Neutral Zr_Pd in Zr2Nb2Pd in I4/mmm, No. 139 (supercell size: 25 atoms, reference: pure elements) was studied in PBEsol, where its formation enthalpy equals 2.25 eV.
Within r2SCAN, neutral V_Hf in Hf2RuGe2 in P4/mbm, No. 127 (supercell size: 30 atoms, reference: pure elements) is found to have a formation enthalpy of 2.90 eV.
Neutral V_Hf in HfAt4 in P-1, No. 2 (30-atom cell, Hf-rich growth conditions) was studied in r²SCAN+D3(BJ)-ATM (remark: doubtful: it includes the strain energy of another functional's geometry), where its formation enthalpy equals 4.49 eV.
Within optPBE-vdW, a neutral S interstitial in RbHS in R3m (36-atom cell, from the pure elements) (remark: doubtful: it includes the strain energy of another functional's geometry) is found to have a formation enthalpy of 0.78 eV.